Computed values

Ba2Al3FeO8 [P3] was studied in MACE-MPA-0 (machine-learned potential) (remark: without LO-TO splitting), where its highest Γ-point phonon frequency equals 907 1/cm.

ZnIn<sub>2</sub>Se<sub>4</sub> (zinc indium selenide) [R3m, rhombohedral] was studied in SevenNet-0+D3(BJ) (machine-learned potential) (remark: without LO-TO splitting), where its highest Γ-point phonon frequency equals 221 1/cm.

Within MACE-MPA-0 (machine-learned potential), NaTaO<sub>2</sub> (sodium tantalum oxide) [P6<sub>3</sub>/mmc, hexagonal] is found to have a bulk modulus B<sub>0</sub> of 171 GPa.

Within HSE06+D3(BJ), β-tetrathiafulvalene (C<sub>6</sub>H<sub>4</sub>S<sub>4</sub>) (0.5 GPa) (remark: doubtful) is found to have an effective mass of electrons of 2.33 mₑ.

Within PBEsol, ordered In<sub>0.125</sub>Ga<sub>0.625</sub>Al<sub>0.25</sub>P<sub>0.25</sub>As<sub>0.75</sub> [Fmm2, orthorhombic] (-1.5% isotropic strain within the (001) plane) is found to have a hole effective mass (harmonic mean over directions) of 0.139 mₑ, a strain energy E<sub>s</sub> of 3.817 meV/atom and an average in-plane normal stress (+ tensile, − compressive) of -1.758 GPa.

Within PET-OMat-S (machine-learned potential), Hf2CN [P4/nmm] is found to have a ΔE vs. Pmm2 order of 8.673 meV/atom.

Ge3Si2C [Cm] (+2% biaxial strain in the (001) plane) was studied in optB86b-vdW, where its D(E) averaged from about 0.2 eV below to about 0.2 eV above E<sub>F</sub> equals 0.076 states/eV per atom.

Within r2SCAN, FeCu12In3 [P4/mmm] is found to have a D(E) averaged from about 0.4 eV below to about 0.4 eV above E<sub>F</sub> of 0.395 states/eV per atom, a spin polarization P close to the Fermi level of -29.45 % and a largest local spin magnetic moment μ<sub>spin</sub> of 3.001 μB.

Within vdW-DF-cx, RbYIn<sub>2</sub>Cl<sub>6</sub> (rubidium yttrium indium chloride) [R3, rhombohedral] (remark: doubtful) is found to have an effective mass of electrons of 1.13 mₑ.

Within LDA, CsNpAgS<sub>3</sub> (cesium neptunium silver sulfide) [Cmcm, orthorhombic] is found to have a total magnetic moment per atom of 0.50 μB per atom.

GaTlF6 [R-3] was studied in HSE06, where its computed band gap equals 4.95 eV.

Within PBEsol, Cs2USe4 [I4/mmm] is found to have a hole effective mass (harmonic mean over directions) of 0.602 mₑ, a polycrystalline shear modulus in the Voigt-Reuss-Hill approximation of 11.03 GPa, a VRH-averaged elastic modulus E of 29.03 GPa, an elastic stiffness constant C<sub>11</sub> of 82.97 GPa and an elastic stiffness constant C<sub>12</sub> of 9.40 GPa.

intermetallic CrOs<sub>3</sub> [Pmmn, orthorhombic] was studied in HISS, where its bulk modulus B<sub>0</sub> equals 437 GPa.

Within LDA, intermetallic Au<sub>3</sub>Sn [Fm-3m, cubic] (remark: doubtful) is found to have an average v<sub>F</sub> of 11.01 10⁵ m/s.

Within r2SCAN, Cs<sub>2</sub>FeF<sub>6</sub> (cesium iron fluoride) [P-3m1, trigonal] (FM state) is found to have a total magnetic moment per atom of 0.44 μB per atom.

Within PET-MAD-S 1.6 (machine-learned potential), Cs<sub>2</sub>PbTe<sub>2</sub> (cesium lead telluride) [Ibam, orthorhombic] (-1.2% isotropic strain within the (001) plane) is found to have a strain energy E<sub>s</sub> of 1.377 meV/atom and an average in-plane normal stress (+ tensile, − compressive) of -0.361 GPa.

Within rev-vdW-DF2, YOI [R-3m] (+2.4% biaxial strain in the (0001) plane, other dimensions held) is found to have a hole effective mass (harmonic mean over directions) of 0.806 mₑ, a strain energy E<sub>s</sub> of 10.98 meV/atom and an average in-plane normal stress (+ tensile, − compressive) of 3.031 GPa.

Ba2TiSnO6 [Fm-3m] (-2.25% biaxial strain in the (001) plane, other dimensions held) was studied in SevenNet-l3i5 (machine-learned potential), where its strain energy E<sub>s</sub> equals 16.70 meV/atom and its average in-plane normal stress (+ tensile, − compressive) equals -9.097 GPa.

KLuO<sub>2</sub> (potassium lutetium oxide) [P6<sub>3</sub>/mmc, hexagonal] was studied in PBEsol, where its mean atomic volume equals 14.9 Å³ per atom.

Within r2SCAN, layered hexagonal MgMoN<sub>2</sub> (+1% uniaxial strain parallel to [11-20]) is found to have a hole effective mass (harmonic mean over directions) of 0.410 mₑ, a strain energy E<sub>s</sub> of 1.462 meV/atom and a uniaxial stress (+ tensile, − compressive) of 5.052 GPa.

Within r2SCAN, Mn2Co4GeSb [P4/mmm] is found to have a D(E) averaged from about 0.2 eV below to about 0.2 eV above E<sub>F</sub> of 0.239 states/eV per atom, a spin polarization P close to the Fermi level of 91.44 % and a largest local spin magnetic moment μ<sub>spin</sub> of 3.552 μB.

CdCr<sub>2</sub>SnO<sub>6</sub> (cadmium chromium tin oxide) [R3, rhombohedral] was studied in PBEsol+SOC, where its largest local spin magnetic moment μ<sub>spin</sub> equals 2.807 μB and its maximum absolute local orbital moment equals 0.034 μB.

intermetallic MnAg<sub>5</sub> [Amm2, orthorhombic] was studied in PET-OMat-S (machine-learned potential) (remark: not the ground state), where its mean atomic volume equals 17.5 Å³ per atom.

Within Stillinger-Weber (force field), Cd5ZnS3Se3 [P3m1] is found to have a polycrystalline shear modulus in the Voigt-Reuss-Hill approximation of 36.19 GPa, a VRH-averaged elastic modulus E of 90.72 GPa, an elastic stiffness constant C<sub>11</sub> of 112.4 GPa, an elastic stiffness constant C<sub>12</sub> of 39.42 GPa, an elastic stiffness constant C<sub>13</sub> of 33.26 GPa and an elastic stiffness constant C<sub>33</sub> of 115.4 GPa.

Within SevenNet-l3i5 (machine-learned potential), NbS2 [R3m] (remark: doubtful: it includes the strain energy of another functional's geometry) is found to have an enthalpy of formation of -0.99 eV atom⁻¹. Experimentally, NbS2 (phase not stated) has a formation enthalpy of -356 kJ/mol (298.15 K).

C<sub>4</sub>H<sub>5</sub>IN<sub>2</sub>O [P-1, triclinic] (4 GPa) was studied in GLLB-SC (remark: doubtful), where its effective mass of electrons equals 2.28 mₑ.

ordered In<sub>0.5</sub>Ga<sub>0.5</sub>BAs<sub>2</sub> [Cm, monoclinic] was studied in r2SCANh, where its computed lowest direct bandgap equals 0.926 eV and its median optical transition energy E<sub>med</sub> equals 4.840 eV.

Within MS-PBEl, L21 MnCo<sub>2</sub>Ge (+1.5% isotropic strain within the (001) plane) is found to have a total magnetic moment per atom of 1.25 μB per atom. In the lab, unstrained MnCo2Ge (Heusler, Fm-3m) shows a saturation moment per atom of 1.23 μB.

Within PET-OMat-S (machine-learned potential), Cd<sub>2</sub>Be<sub>5</sub>S<sub>7</sub> (cadmium beryllium sulfide) [R3m, rhombohedral] is found to have a lowest ω<sub>opt</sub>(Γ) (< 0 if imaginary) of 35.98 1/cm.

Within DD-RSH-CAM, BeHgZnCdS<sub>4</sub> [Cm, monoclinic] is found to have a computed lowest direct bandgap of 2.602 eV.

Ga<sub>3</sub>AsSb<sub>2</sub> [Cm, monoclinic] was studied in PET-MAD-S 1.6 (machine-learned potential), where its enthalpy of formation equals 0.06 eV atom⁻¹.

Within PBEsol, CdRhTe (cadmium rhodium telluride) [F-43m, cubic] is found to have a bulk modulus B<sub>0</sub> of 109 GPa.